Calculated properties

| formula | space group | case | theory | remark | result |
|---|---|---|---|---|---|
| MgTi2Nb | P4/mmm, No. 123 | - | HSE | - | electronic DOS in a window of about ±0.4 eV centered on the Fermi energy 0.951 states/eV per atom |
| ScMnGe(0 0 1) | P4/nmm, No. 129 | film thickness 13.4 Å | vdW-DF2 | - | WF 2.67 eV |
| CaAlSiH | P3m1, No. 156 | - | r²SCAN+rVV10 | - | volume per atom 17.3 Å3/atom |
| L12 TiPd3 | Pm-3m | - | DFT-LDA | doubtful: the average over energy may be far from the value at the Fermi level itself, and can even change the other way | electronic DOS in a window of about ±0.4 eV centered on the Fermi energy 0.916 states/eV per atom |
| Hf2Ti4BiSb | P-1 | - | PET-MAD-S 1.6 (machine-learned potential) | - | volume per atom 20.0 Å3/atom |
| ScAgAs2 | - | (101)-oriented slab, thickness ≈ 11 Å, indices referred to the ordered cell | vdW-DF-C09 | - | WF 3.30 eV |
| Rb2KOCl(1 0 0) | Cmcm, No. 63 | film thickness 4.1 Å | HSE | - | valence band maximum below the vacuum level 2.55 eV |
| Pd2AuSi4 | R-3m, No. 166 | Ge at the Si position (7-fold site), sublattice concentration 1/28 | vdW-DF3-opt2 | - | electronic DOS in a window of about ±0.4 eV centered on the Fermi energy 0.315 states/eV per atom |
| Pd5Zn2Si(1 0 0) | Pbam, No. 55 | film thickness 5.4 Å | r²SCAN | - | surface formation energy 1.49 J m⁻² |
| La2RhPdGe4 | Amm2 | (110) surface, 4.6 Å film | GGA-PBEsol | - | surface formation energy 1.29 J m⁻² |
| Mg2Zn3S2O3 | P1 | - | r²SCANh | - | mixing energy relative to Mg2Zn3O5 and Mg2Zn3S5 in the C2 structure 65.57 meV/atom |
| SrMgPd4Sn2 | R-3m | - | r²SCAN | - | volume per atom 20.1 Å3/atom |
| Ta3Mo3Si8 | Amm2 | - | rMS-RPBEl | - | electronic DOS in a window of about ±0.4 eV centered on the Fermi energy 0.313 states/eV per atom |
| Au8Sn | I4/mmm, No. 139 | Bi at the Sn position, sublattice concentration 1/8 | MS1 | - | electronic DOS in a window of about ±0.4 eV centered on the Fermi energy 0.326 states/eV per atom |
| Au2SnSb(10-10) | R-3m, No. 166 | film thickness 11.7 Å | r²SCAN | - | average nearest-neighbor distance 2.755 Å; distance between the top and bottom atomic planes of the slab 11.79 Å; shortest interatomic distance 2.656 Å |
| Ti2As | I4/mmm | (001) surface, 7.0 Å film | GGA-PBEsol | - | surface formation energy 1.76 J m⁻² |
| Co3Ni4Al7 | Pm, No. 6 | neutral Co on the Ni site (site 1 of 4), 28-site supercell | DFT-LDA | doubtful: the result may owe much to the strain of another method's geometry | electronic DOS in a window of about ±0.4 eV centered on the Fermi energy 0.571 states/eV per atom |
| Zr2WMoS8 | Pmm2, No. 25 | neutral S monovacancy (next to 2 Mo and 1 Zr), 24-site supercell | DFT-LDA | - | electronic DOS in a window of about ±0.4 eV centered on the Fermi energy 0.520 states/eV per atom |
| ScTe4 | - | (100)-oriented slab, ~13 Å thick, outermost Te replaced by Se | HSE12s+SOC | - | WF 5.46 eV |
| TiNiZnIn(1 1 0) | F-43m, No. 216 | film thickness 4.4 Å | WC | - | WF 4.12 eV |
| In3GaAl4Sb3As5 | Pm | - | MACE-MPA-0 (machine-learned potential) | - | compression modulus 54 GPa |
| RhSbSe4 | C2/m, No. 12 | two-dimensional crystal, 4-layer stack | HSE06+D3 | - | average nearest-neighbor distance 2.504 Å; height difference Δz between the highest and lowest atoms 20.72 Å; mean layer spacing 5.913 Å |
| Gd2O3 | - | (0001)-oriented slab, ~12 Å thick, outermost O replaced by S | LAK | - | valence band maximum below the vacuum level 7.83 eV |
| hexagonal UPt3(0001) | - | film thickness 5.0 Å | r²SCAN | - | WF 4.34 eV |